DFT results

In-Zn-O in the amorphous phase (In:Zn at. ratio 2:1), O atom (bonded to 2 In and 2 Zn; 3.02 Å from the defect) at an O vacancy holding one H (charge +1; as H on metal; the missing O was bonded to 3 In; nearest metals In at 1.7 Å, In at 2.0 Å, In at 3.3 Å, Zn at 3.5 Å and In at 3.6 Å)
functional: r²SCAN
remark: such values missed their lab check; a learned potential made the glass; includes a lasting rearrangement of the glass
quadrupole coupling C_Q of ¹⁷O: 2.58 MHz
field-gradient asymmetry η: 0.77